* indium vacancy (V_In) in the vicinity of the Al<sub>2</sub>O<sub>3</sub>/In<sub>0.5</sub>Ga<sub>0.5</sub>As(110) interface, 7.0 Å into In<sub>0.5</sub>Ga<sub>0.5</sub>As from interface 2, lower (110) face of In<sub>0.5</sub>Ga<sub>0.5</sub>As against Al<sub>2</sub>O<sub>3</sub>, site bonded to 4 As: HSE06 (remark: one site in one model; one charge is only metastable; the defect moves or rebonds away from this site; this method missed its lab check; includes rebonding) vertical level above valence band of In0.5Ga0.5As (charge +2 to +1) 0.67 eV, relaxation energy after the vertical transition (charge +2 to +1) 0.92 eV, mass-weighted displacement ΔQ between the charge states (+2/+1) 32.2 amu^½ Å